First-principles data

Within DFT-PBE, rock-salt BaO [Fm-3m] is found to have an incompressibility of 68 GPa. When it is measured, the bulk modulus is 72 GPa (adiabatic).

zinc-blende GaN [F-43m] (+3% biaxial strain in the (001) plane) was studied in DFT-PBEsol, where its static relative permittivity equals 11.1. Measurements on unstrained GaN (zincblende, F-43m) find a static permittivity of 9.4 (300 K).